DFT results

Task: estimate the HSE06 on r2SCAN geometries result for a Ga atom (neighbours O at 1.82, 1.84 and 1.88 Å; nearest metal Ga at 2.58 Å; 1.98 Å from the defect) with the most spin in its sphere at an O vacancy (charge +1; the missing O was bonded to 3 Ga; nearest metals Ga at 1.8 Å, Ga at 2.0 Å, Ga at 2.4 Å, Ga at 2.8 Å and Zn at 3.4 Å) in amorphous InGaZnO4 quenched at 3 K/ps (remark: not checked against measurements; a learned potential made the glass; this method's Ga and In couplings were 30 to 70% too small in two measured radicals; the isotropic part lacks core polarization; this form is never the stable one in HSE06).
Answer: ⁶⁹Ga isotropic hyperfine coupling constant 1537 MHz, principal hyperfine parameter A_ii(⁶⁹Ga), smallest by absolute value 1453 MHz, ⁶⁹Ga hyperfine principal value (intermediate in magnitude) 1457 MHz and principal ⁶⁹Ga HFCC (largest in magnitude) 1702 MHz

Task: estimate the HSE06 on r2SCAN geometries result for a Ga atom (neighbours O at 1.86, 1.86, 1.89 and 1.94 Å; nearest metal Ga at 3.09 Å; 4.28 Å from the defect) at an O vacancy (charge +1; the missing O was bonded to 2 Ga and 2 Zn; nearest metals Ga at 1.8 Å, Ga at 2.0 Å, Zn at 2.5 Å, Zn at 2.5 Å and Zn at 2.8 Å) in amorphous Ga-Zn-O with Ga:Zn = 2:1 (remark: not checked against measurements; a learned potential made the glass; this method's Ga and In couplings were 30 to 70% too small in two measured radicals; the isotropic part lacks core polarization; this form is never the stable one in HSE06).
Answer: ⁶⁹Ga isotropic hyperfine coupling constant 382 MHz, principal hyperfine parameter A_ii(⁶⁹Ga), smallest by absolute value 373 MHz, ⁶⁹Ga hyperfine principal value (intermediate in magnitude) 374 MHz and principal ⁶⁹Ga HFCC (largest in magnitude) 399 MHz

Q: What does r2SCAN give for a Ga atom (neighbours O at 1.80, 1.82, 1.84 and 1.88 Å; nearest metal Ga at 3.01 Å; 4.89 Å from the defect) at an O vacancy (charge +1; the missing O was bonded to 3 Ga; nearest metals Ga at 1.8 Å, Ga at 2.1 Å, Ga at 2.6 Å, Ga at 3.1 Å and Ga at 3.1 Å) in amorphous Ga-Zn oxide (Ga:Zn = 5:1) (remark: not checked against measurements; a learned potential made the glass; this method's Ga and In couplings were 30 to 70% too small in two measured radicals; the isotropic part lacks core polarization; this form is never the stable one in HSE06)?
A: The ⁶⁹Ga isotropic hyperfine coupling constant is 25.8 MHz, the principal hyperfine parameter A_ii(⁶⁹Ga), smallest by absolute value is 24.5 MHz, the ⁶⁹Ga hyperfine principal value (intermediate in magnitude) is 25.0 MHz and the principal ⁶⁹Ga HFCC (largest in magnitude) is 27.9 MHz.

Task: estimate the r2SCAN result for a Ga atom (neighbours O at 1.81, 1.85, 1.85 and 1.87 Å; nearest metal Ga at 3.03 Å; 4.96 Å from the defect) at an O vacancy holding one H (charge 0; as H on metal; the missing O was bonded to 1 In and 3 Ga; nearest metals Ga at 1.9 Å, Ga at 2.1 Å, In at 2.3 Å, Ga at 2.3 Å and In at 3.5 Å) in amorphous In-Ga oxide (In:Ga = 1:5) (remark: not checked against measurements; a learned potential made the glass; it may ionize in a larger cell; this method's Ga and In couplings were 30 to 70% too small in two measured radicals; the isotropic part lacks core polarization; this form is never the stable one in HSE06).
Answer: ⁶⁹Ga isotropic hyperfine coupling constant 136 MHz, principal hyperfine parameter A_ii(⁶⁹Ga), smallest by absolute value 131 MHz, ⁶⁹Ga hyperfine principal value (intermediate in magnitude) 131 MHz and principal ⁶⁹Ga HFCC (largest in magnitude) 144 MHz